| formula | symmetry | case | functional | remark | result |
|---|---|---|---|---|---|
| AlCo2Ge | No. 123 | same cell size and shape as Co2AlSi | PBEsol+DMFT | - | largest lasting moment of a d shell in the paramagnet 0.289 μB; largest instantaneous moment of a d shell 1.317 μB; mass enhancement of the quasiparticles 1.560 |
| ordered CdPbSe0.5S1.5 | No. 5 | - | PBEsol | doubtful: the gap is so narrow that the bands may be inverted | hole mass (harmonic mean over directions) 0.330 m_e |
| RbRhSe2 | No. 160 | - | DD-r2SCANH | - | calculated band gap 1.61 eV |
| HfIr2Mg | No. 225 | - | PBEsol | doubtful | electron-phonon coupling constant λ 0.028; electrons' mean free path at 300 K 95.21 nm |